DFT results

Formula  Space group  Case  Functional  Remark  Result
tetragonal LiReO<sub>2</sub>F<sub>4</sub>  P-42<sub>1</sub>m  holes  HSE06 + spin-orbit coupling  The holes are so heavy that they may hop rather than move in bands, which the calculation assumes  Seebeck coefficient at 300 K and a carrier concentration of 1e+18 cm⁻³ 850 μV K⁻¹; Seebeck coefficient at 300 K and a carrier concentration of 1e+19 cm⁻³ 651 μV K⁻¹; Seebeck coefficient at 300 K and a carrier concentration of 1e+20 cm⁻³ 452 μV K⁻¹; Seebeck coefficient at 300 K and a carrier concentration of 1e+21 cm⁻³ 251 μV K⁻¹
monoclinic La<sub>11</sub>Y<sub>5</sub>O<sub>24</sub>  C2  conduction electrons  HSE06 + spin-orbit coupling  -  Seebeck coefficient at 300 K and a carrier concentration of 1e+18 cm⁻³ -428 μV K⁻¹; Seebeck coefficient at 300 K and a carrier concentration of 1e+19 cm⁻³ -236 μV K⁻¹; Seebeck coefficient at 300 K and a carrier concentration of 1e+20 cm⁻³ -81 μV K⁻¹; Seebeck coefficient at 300 K and a carrier concentration of 1e+21 cm⁻³ -17 μV K⁻¹
Ag3Sn2Si3P6  I-43m  holes  r²SCAN + spin-orbit coupling  The undoped crystal's own electrons and holes change the coefficient by 10 μV/K or more up to 10¹⁸ per cm³ at 300 K, up to 10¹⁹ at 600 K and up to 10²⁰ at 900 K, and the second set's often at heavier doping and lower temperature too. Those values, of which some even have their sign reversed, hang on the gap, and on giving electrons and holes the same relaxation time. r2SCAN usually makes a gap too narrow. HSE06 gives these bands a gap of 0.49 eV  Seebeck coefficient at 300 K and a carrier concentration of 1e+18 cm⁻³ 630 μV K⁻¹; Seebeck coefficient at 300 K and a carrier concentration of 1e+19 cm⁻³ 464 μV K⁻¹; Seebeck coefficient at 300 K and a carrier concentration of 1e+20 cm⁻³ 264 μV K⁻¹; Seebeck coefficient at 300 K and a carrier concentration of 1e+21 cm⁻³ 52 μV K⁻¹
Ba(H2PO2)2  Ccce  holes  HSE06 + spin-orbit coupling  -  Seebeck coefficient at 300 K and a carrier concentration of 1e+18 cm⁻³ 607 μV K⁻¹; Seebeck coefficient at 300 K and a carrier concentration of 1e+19 cm⁻³ 409 μV K⁻¹; Seebeck coefficient at 300 K and a carrier concentration of 1e+20 cm⁻³ 215 μV K⁻¹; Seebeck coefficient at 300 K and a carrier concentration of 1e+21 cm⁻³ 59 μV K⁻¹
BaCaSi  P4/nmm  holes  HSE06 + spin-orbit coupling  -  Seebeck coefficient at 300 K and a carrier concentration of 1e+18 cm⁻³ 560 μV K⁻¹; Seebeck coefficient at 300 K and a carrier concentration of 1e+19 cm⁻³ 367 μV K⁻¹; Seebeck coefficient at 300 K and a carrier concentration of 1e+20 cm⁻³ 199 μV K⁻¹; Seebeck coefficient at 300 K and a carrier concentration of 1e+21 cm⁻³ 59 μV K⁻¹
hexagonal CsSmS<sub>2</sub>  P6<sub>3</sub>/mmc  holes  r²SCAN + spin-orbit coupling  -  Seebeck coefficient at 300 K and a carrier concentration of 1e+18 cm⁻³ 582 μV K⁻¹; Seebeck coefficient at 300 K and a carrier concentration of 1e+19 cm⁻³ 384 μV K⁻¹; Seebeck coefficient at 300 K and a carrier concentration of 1e+20 cm⁻³ 196 μV K⁻¹; Seebeck coefficient at 300 K and a carrier concentration of 1e+21 cm⁻³ 69 μV K⁻¹
Y3AlC  Pm-3m  electrons  r²SCAN + spin-orbit coupling  The undoped crystal's own electrons and holes change the coefficient by 10 μV/K or more up to 10²⁰ per cm³ at 300 K, up to 10²⁰ at 600 K and up to 10²¹ at 900 K, and the second set's often at heavier doping and lower temperature too. Those values hang on the overlap, and on giving electrons and holes the same relaxation time. r2SCAN can close a real gap. HSE06 gives these bands no gap  Seebeck coefficient at 300 K and a carrier concentration of 1e+18 cm⁻³ -34 μV K⁻¹; Seebeck coefficient at 300 K and a carrier concentration of 1e+19 cm⁻³ -36 μV K⁻¹; Seebeck coefficient at 300 K and a carrier concentration of 1e+20 cm⁻³ -47 μV K⁻¹; Seebeck coefficient at 300 K and a carrier concentration of 1e+21 cm⁻³ -35 μV K⁻¹
orthorhombic Li<sub>3</sub>AuS<sub>2</sub>  Ibam  holes  HSE06 + spin-orbit coupling  -  Seebeck coefficient at 300 K and a carrier concentration of 1e+18 cm⁻³ 432 μV K⁻¹; Seebeck coefficient at 300 K and a carrier concentration of 1e+19 cm⁻³ 241 μV K⁻¹; Seebeck coefficient at 300 K and a carrier concentration of 1e+20 cm⁻³ 107 μV K⁻¹; Seebeck coefficient at 300 K and a carrier concentration of 1e+21 cm⁻³ 41 μV K⁻¹
triclinic C<sub>7</sub>H<sub>9</sub>N<sub>2</sub>NaO<sub>6</sub>  P-1  conduction electrons  HSE06 + spin-orbit coupling  The electrons are so heavy that they may hop rather than move in bands, which the calculation assumes  Seebeck coefficient at 300 K and a carrier concentration of 1e+18 cm⁻³ -753 μV K⁻¹; Seebeck coefficient at 300 K and a carrier concentration of 1e+19 cm⁻³ -555 μV K⁻¹; Seebeck coefficient at 300 K and a carrier concentration of 1e+20 cm⁻³ -355 μV K⁻¹; Seebeck coefficient at 300 K and a carrier concentration of 1e+21 cm⁻³ -141 μV K⁻¹
trigonal Sr<sub>2</sub>Zn<sub>2</sub>O<sub>2</sub>SeS  P3m1  holes  HSE06 + spin-orbit coupling  -  Seebeck coefficient at 300 K and a carrier concentration of 1e+18 cm⁻³ 455 μV K⁻¹; Seebeck coefficient at 300 K and a carrier concentration of 1e+19 cm⁻³ 257 μV K⁻¹; Seebeck coefficient at 300 K and a carrier concentration of 1e+20 cm⁻³ 78 μV K⁻¹; Seebeck coefficient at 300 K and a carrier concentration of 1e+21 cm⁻³ 38 μV K⁻¹
Ca3AsN  Pnma  electrons  HSE06 + spin-orbit coupling  -  Seebeck coefficient at 300 K and a carrier concentration of 1e+18 cm⁻³ -436 μV K⁻¹; Seebeck coefficient at 300 K and a carrier concentration of 1e+19 cm⁻³ -248 μV K⁻¹; Seebeck coefficient at 300 K and a carrier concentration of 1e+20 cm⁻³ -97 μV K⁻¹; Seebeck coefficient at 300 K and a carrier concentration of 1e+21 cm⁻³ -23 μV K⁻¹
Ba5Ta4O15  P-3m1  electrons  HSE06 + spin-orbit coupling  -  Seebeck coefficient at 300 K and a carrier concentration of 1e+18 cm⁻³ -528 μV K⁻¹; Seebeck coefficient at 300 K and a carrier concentration of 1e+19 cm⁻³ -331 μV K⁻¹; Seebeck coefficient at 300 K and a carrier concentration of 1e+20 cm⁻³ -147 μV K⁻¹; Seebeck coefficient at 300 K and a carrier concentration of 1e+21 cm⁻³ -59 μV K⁻¹
trigonal Se  -  holes  r²SCAN + spin-orbit coupling  The undoped crystal's own electrons and holes change the coefficient by 10 μV/K or more up to 10¹⁸ per cm³ at 900 K, and the second set's often at heavier doping and lower temperature too. Those values hang on the gap, and on giving electrons and holes the same relaxation time. r2SCAN usually makes a gap too narrow. HSE06 gives these bands a gap of 1.54 eV  Seebeck coefficient at 300 K and a carrier concentration of 1e+18 cm⁻³ 634 μV K⁻¹; Seebeck coefficient at 300 K and a carrier concentration of 1e+19 cm⁻³ 436 μV K⁻¹; Seebeck coefficient at 300 K and a carrier concentration of 1e+20 cm⁻³ 238 μV K⁻¹; Seebeck coefficient at 300 K and a carrier concentration of 1e+21 cm⁻³ 58 μV K⁻¹
YAuTe2  Amm2  holes  HSE06 + spin-orbit coupling  -  Seebeck coefficient at 300 K and a carrier concentration of 1e+18 cm⁻³ -1 μV K⁻¹; Seebeck coefficient at 300 K and a carrier concentration of 1e+19 cm⁻³ -1 μV K⁻¹; Seebeck coefficient at 300 K and a carrier concentration of 1e+20 cm⁻³ -1 μV K⁻¹; Seebeck coefficient at 300 K and a carrier concentration of 1e+21 cm⁻³ -2 μV K⁻¹
Cu2HgGeSe2S2  Fmm2  holes  r²SCAN + spin-orbit coupling  The undoped crystal's own electrons and holes change the coefficient by 10 μV/K or more up to 10¹⁸ per cm³ at 300 K, up to 10¹⁹ at 600 K and up to 10²⁰ at 900 K, and the second set's often at heavier doping and lower temperature too. Those values, of which some even have their sign reversed, hang on the gap, and on giving electrons and holes the same relaxation time. r2SCAN usually makes a gap too narrow. HSE06 gives these bands a gap of 0.81 eV  Seebeck coefficient at 300 K and a carrier concentration of 1e+18 cm⁻³ 443 μV K⁻¹; Seebeck coefficient at 300 K and a carrier concentration of 1e+19 cm⁻³ 381 μV K⁻¹; Seebeck coefficient at 300 K and a carrier concentration of 1e+20 cm⁻³ 207 μV K⁻¹; Seebeck coefficient at 300 K and a carrier concentration of 1e+21 cm⁻³ 71 μV K⁻¹
Sr3ScIrO6  R-3c  holes  r²SCAN + spin-orbit coupling  The holes are so heavy that they may hop rather than move in bands, which the calculation assumes  Seebeck coefficient at 300 K and a carrier concentration of 1e+18 cm⁻³ 785 μV K⁻¹; Seebeck coefficient at 300 K and a carrier concentration of 1e+19 cm⁻³ 587 μV K⁻¹; Seebeck coefficient at 300 K and a carrier concentration of 1e+20 cm⁻³ 388 μV K⁻¹; Seebeck coefficient at 300 K and a carrier concentration of 1e+21 cm⁻³ 185 μV K⁻¹
triclinic SrAl<sub>2</sub>(P<sub>2</sub>O<sub>7</sub>)<sub>2</sub>  P-1  holes  HSE06 + spin-orbit coupling  The holes are so heavy that they may hop rather than move in bands, which the calculation assumes  Seebeck coefficient at 300 K and a carrier concentration of 1e+18 cm⁻³ 734 μV K⁻¹; Seebeck coefficient at 300 K and a carrier concentration of 1e+19 cm⁻³ 535 μV K⁻¹; Seebeck coefficient at 300 K and a carrier concentration of 1e+20 cm⁻³ 337 μV K⁻¹; Seebeck coefficient at 300 K and a carrier concentration of 1e+21 cm⁻³ 145 μV K⁻¹
monoclinic Ca<sub>4</sub>LuO(BO<sub>3</sub>)<sub>3</sub>  Cm  conduction electrons  HSE06 + spin-orbit coupling  -  Seebeck coefficient at 300 K and a carrier concentration of 1e+18 cm⁻³ -422 μV K⁻¹; Seebeck coefficient at 300 K and a carrier concentration of 1e+19 cm⁻³ -230 μV K⁻¹; Seebeck coefficient at 300 K and a carrier concentration of 1e+20 cm⁻³ -79 μV K⁻¹; Seebeck coefficient at 300 K and a carrier concentration of 1e+21 cm⁻³ -21 μV K⁻¹
GaNbO4  Pnc2  holes  r²SCAN + spin-orbit coupling  -  Seebeck coefficient at 300 K and a carrier concentration of 1e+18 cm⁻³ 689 μV K⁻¹; Seebeck coefficient at 300 K and a carrier concentration of 1e+19 cm⁻³ 490 μV K⁻¹; Seebeck coefficient at 300 K and a carrier concentration of 1e+20 cm⁻³ 292 μV K⁻¹; Seebeck coefficient at 300 K and a carrier concentration of 1e+21 cm⁻³ 101 μV K⁻¹
cubic ordered In<sub>0.75</sub>Al<sub>0.25</sub>As  P-43m  holes  r²SCAN + spin-orbit coupling  The undoped crystal's own electrons and holes change the coefficient by 10 μV/K or more up to 10¹⁸ per cm³ at 900 K, and the second set's often at heavier doping and lower temperature too. Those values hang on the gap, and on giving electrons and holes the same relaxation time. r2SCAN usually makes a gap too narrow. HSE06 gives these bands a gap of 0.93 eV  Seebeck coefficient at 300 K and a carrier concentration of 1e+18 cm⁻³ 491 μV K⁻¹; Seebeck coefficient at 300 K and a carrier concentration of 1e+19 cm⁻³ 296 μV K⁻¹; Seebeck coefficient at 300 K and a carrier concentration of 1e+20 cm⁻³ 130 μV K⁻¹; Seebeck coefficient at 300 K and a carrier concentration of 1e+21 cm⁻³ 46 μV K⁻¹
monoclinic Nd<sub>2</sub>O<sub>2</sub>(O<sub>2</sub>)  C2/m  holes  r²SCAN + spin-orbit coupling  -  Seebeck coefficient at 300 K and a carrier concentration of 1e+18 cm⁻³ 679 μV K⁻¹; Seebeck coefficient at 300 K and a carrier concentration of 1e+19 cm⁻³ 481 μV K⁻¹; Seebeck coefficient at 300 K and a carrier concentration of 1e+20 cm⁻³ 290 μV K⁻¹; Seebeck coefficient at 300 K and a carrier concentration of 1e+21 cm⁻³ 138 μV K⁻¹
tetragonal Ba<sub>3</sub>TiO<sub>5</sub>  I4/mcm  holes  r²SCAN + spin-orbit coupling  -  Seebeck coefficient at 300 K and a carrier concentration of 1e+18 cm⁻³ 730 μV K⁻¹; Seebeck coefficient at 300 K and a carrier concentration of 1e+19 cm⁻³ 532 μV K⁻¹; Seebeck coefficient at 300 K and a carrier concentration of 1e+20 cm⁻³ 337 μV K⁻¹; Seebeck coefficient at 300 K and a carrier concentration of 1e+21 cm⁻³ 155 μV K⁻¹
rhombohedral YScIn<sub>2</sub>O<sub>6</sub>  R3  conduction electrons  HSE06 + spin-orbit coupling  -  Seebeck coefficient at 300 K and a carrier concentration of 1e+18 cm⁻³ -372 μV K⁻¹; Seebeck coefficient at 300 K and a carrier concentration of 1e+19 cm⁻³ -184 μV K⁻¹; Seebeck coefficient at 300 K and a carrier concentration of 1e+20 cm⁻³ -54 μV K⁻¹
tetragonal RhIn<sub>3</sub>  P4<sub>2</sub>/mnm  holes  HSE06 + spin-orbit coupling  -  Seebeck coefficient at 300 K and a carrier concentration of 1e+18 cm⁻³ -2 μV K⁻¹; Seebeck coefficient at 300 K and a carrier concentration of 1e+19 cm⁻³ -2 μV K⁻¹; Seebeck coefficient at 300 K and a carrier concentration of 1e+20 cm⁻³ -2 μV K⁻¹; Seebeck coefficient at 300 K and a carrier concentration of 1e+21 cm⁻³ -6 μV K⁻¹
trigonal Er<sub>2</sub>O<sub>2</sub>S  P-3m1  conduction electrons  r²SCAN + spin-orbit coupling  -  Seebeck coefficient at 300 K and a carrier concentration of 1e+18 cm⁻³ -499 μV K⁻¹; Seebeck coefficient at 300 K and a carrier concentration of 1e+19 cm⁻³ -303 μV K⁻¹; Seebeck coefficient at 300 K and a carrier concentration of 1e+20 cm⁻³ -128 μV K⁻¹; Seebeck coefficient at 300 K and a carrier concentration of 1e+21 cm⁻³ -40 μV K⁻¹
half-Heusler YNiBi  -  conduction electrons  HSE06 + spin-orbit coupling  -  Seebeck coefficient at 300 K and a carrier concentration of 1e+18 cm⁻³ -129 μV K⁻¹; Seebeck coefficient at 300 K and a carrier concentration of 1e+19 cm⁻³ -368 μV K⁻¹; Seebeck coefficient at 300 K and a carrier concentration of 1e+20 cm⁻³ -193 μV K⁻¹; Seebeck coefficient at 300 K and a carrier concentration of 1e+21 cm⁻³ -47 μV K⁻¹
AsTeSe  C2/m  electrons  HSE06 + spin-orbit coupling  -  Seebeck coefficient at 300 K and a carrier concentration of 1e+18 cm⁻³ -343 μV K⁻¹; Seebeck coefficient at 300 K and a carrier concentration of 1e+19 cm⁻³ -187 μV K⁻¹; Seebeck coefficient at 300 K and a carrier concentration of 1e+20 cm⁻³ -125 μV K⁻¹; Seebeck coefficient at 300 K and a carrier concentration of 1e+21 cm⁻³ -47 μV K⁻¹
orthorhombic Ca<sub>3</sub>SnF<sub>2</sub>  Cmcm  conduction electrons  r²SCAN + spin-orbit coupling  The undoped crystal's own electrons and holes change the coefficient by 10 μV/K or more up to 10¹⁸ per cm³ at 900 K, and the second set's often at heavier doping and lower temperature too. Those values hang on the gap, and on giving electrons and holes the same relaxation time. r2SCAN usually makes a gap too narrow. HSE06 gives these bands a gap of 1.39 eV  Seebeck coefficient at 300 K and a carrier concentration of 1e+18 cm⁻³ -563 μV K⁻¹; Seebeck coefficient at 300 K and a carrier concentration of 1e+19 cm⁻³ -367 μV K⁻¹; Seebeck coefficient at 300 K and a carrier concentration of 1e+20 cm⁻³ -182 μV K⁻¹; Seebeck coefficient at 300 K and a carrier concentration of 1e+21 cm⁻³ -73 μV K⁻¹
tetragonal ScCoC<sub>2</sub>  P4/nmm  conduction electrons  r²SCAN + spin-orbit coupling  The undoped crystal's own electrons and holes change the coefficient by 10 μV/K or more up to 10²¹ per cm³ at 300 K, up to 10²¹ at 600 K and up to 10²¹ at 900 K, and the second set's often at heavier doping and lower temperature too. Those values hang on the overlap, and on giving electrons and holes the same relaxation time. r2SCAN can close a real gap  Seebeck coefficient at 300 K and a carrier concentration of 1e+18 cm⁻³ -9 μV K⁻¹; Seebeck coefficient at 300 K and a carrier concentration of 1e+19 cm⁻³ -9 μV K⁻¹; Seebeck coefficient at 300 K and a carrier concentration of 1e+20 cm⁻³ -9 μV K⁻¹; Seebeck coefficient at 300 K and a carrier concentration of 1e+21 cm⁻³ -8 μV K⁻¹
BaZnCr2O8  R-3  holes  HSE06 + spin-orbit coupling  -  Seebeck coefficient at 300 K and a carrier concentration of 1e+18 cm⁻³ 782 μV K⁻¹; Seebeck coefficient at 300 K and a carrier concentration of 1e+19 cm⁻³ 584 μV K⁻¹; Seebeck coefficient at 300 K and a carrier concentration of 1e+20 cm⁻³ 386 μV K⁻¹; Seebeck coefficient at 300 K and a carrier concentration of 1e+21 cm⁻³ 187 μV K⁻¹
hexagonal BaZnOTe  P6<sub>3</sub>mc  holes  HSE06 + spin-orbit coupling  -  Seebeck coefficient at 300 K and a carrier concentration of 1e+18 cm⁻³ 391 μV K⁻¹; Seebeck coefficient at 300 K and a carrier concentration of 1e+19 cm⁻³ 203 μV K⁻¹; Seebeck coefficient at 300 K and a carrier concentration of 1e+20 cm⁻³ 72 μV K⁻¹; Seebeck coefficient at 300 K and a carrier concentration of 1e+21 cm⁻³ 21 μV K⁻¹
palmierite-type Sr<sub>3</sub>V<sub>2</sub>O<sub>8</sub>  -  holes  HSE06 + spin-orbit coupling  -  Seebeck coefficient at 300 K and a carrier concentration of 1e+18 cm⁻³ 739 μV K⁻¹; Seebeck coefficient at 300 K and a carrier concentration of 1e+19 cm⁻³ 541 μV K⁻¹; Seebeck coefficient at 300 K and a carrier concentration of 1e+20 cm⁻³ 345 μV K⁻¹; Seebeck coefficient at 300 K and a carrier concentration of 1e+21 cm⁻³ 162 μV K⁻¹